Simulation summary

## rupture of the Si–O bond of Si(OH)F2-OSiH3 (a molecular model of SiO2) on water attack assisted by 1,2-diaminoethane in aqueous medium, extra explicit waters: 3, etchant: 1 M, mechanism: associative
r2SCAN-D4/SMD//B3LYP-D4 results
remark: this method missed its lab check; the change with temperature is unreliable
log₁₀(k_TST/s⁻¹) per bond (80 °C, [etchant] = 1 M): 6.8

## the gas-phase dissociation WOCl4(AsH3) → WCl4(AsH3) + O
r2SCAN-D4//ωB97X-D3(BJ) results
remark: not checked against measurements
dissociation energy at 0 K: 6.09 eV